{"compound": "cubic MgRh2", "space_group": "Fd-3m, no. 227", "method": "HSEsol", "density of states within about 0.2 eV of the Fermi energy [states/eV per atom]": 0.612}
{"compound": "InBNAs", "space_group": "Amm2", "method": "sX-LDA", "calculated energy band gap [eV]": 1.48}
{"compound": "MgCd3SeSTe2", "space_group": "Pm", "method": "DFT-LDA", "average electron effective mass [m0]": 0.09}
{"compound": "tetragonal YCu4Ga2", "space_group": "I4/mmm, no. 139", "method": "r²SCAN", "ρ(300 K) [μΩ-cm]": 17.4}
{"compound": "Cu2SnCl6", "space_group": "R-3", "method": "r2SCAN+D3(BJ)", "average electron effective mass [m0]": 0.45}
{"compound": "hexagonal Au2B", "space_group": "P63/mmc, no. 194", "method": "GGA-PBEsol", "compression modulus [GPa]": 177}
{"compound": "orthorhombic Hf3SeS2", "space_group": "Cmcm, no. 63", "method": "DFT-LDA", "remark": "doubtful: it includes the strain energy of another functional's geometry", "formation energy [eV per atom]": -1.52}
{"compound": "YZn3Co2", "space_group": "Cmmm", "method": "PBEsol+SOC", "calculated energy band gap [eV]": 0.00}